[r2SCAN+D3(BJ)] monoclinic HfSnS2Se2 (space group Cm): near-Fermi-level density of states (DOS, window half-width ≈ 0.4 eV) = 0.145 states/eV per atom, maximum zone-centre phonon frequency ω_max of the modelled cell = 317.5 1/cm
[DD-r2SCANH] rhombohedral Ba3Sc4O9 (space group R-3), (11-20) plane strained biaxially by +3%: calculated VBM–CBM gap = 5.8 eV